H substituting for Sb in zinc-blende aluminum antimonide (1×10²⁰ cm⁻³ neutral defects, hydrogen relaxed off-site into a vacancy–interstitial-like configuration) was studied in r2SCAN + T-matrix and Boltzmann transport (remark: this method missed its lab check; rough, as an atom is too loosely held to be harmonic), where its mean phonon-defect scattering rate (0.5 THz) equals 1.2 ns⁻¹, its mean phonon-defect scattering rate (1 THz) equals 35 ns⁻¹, its mean phonon-defect scattering rate (1.5 THz) equals 130 ns⁻¹, its mean phonon-defect scattering rate (2 THz) equals 94 ns⁻¹ and its mean phonon-defect scattering rate (3 THz) equals 100 ns⁻¹. W on In's site in ZnInGaO4 [R3m] (ordered model, charge +3, no free-carrier scattering, 1e20 defects/cm³) was studied in r2SCAN + T-matrix and Boltzmann transport (remark: this method missed its lab check on dopants that give free carriers; the defect's scattering is probably a little low; the change in the bonds probably reaches beyond the atoms calculated; the real, disordered material conducts heat much less well), where its mean phonon-defect scattering rate (1.5 THz) equals 49 ns⁻¹. Within HSE06 (partly with r2SCAN force constants) + T-matrix and Boltzmann transport, Si substituting for O in beta-gallium oxide (3-fold O site (2 tetrahedral Ga neighbors), q = 0, off-site Si configuration, n_def = 1e20 cm⁻³) (remark: the same calculation in r2SCAN missed its lab check; the longest shear waves are probably too slow) is found to have a mean phonon-defect scattering rate (1 THz) of 0.51 ns⁻¹.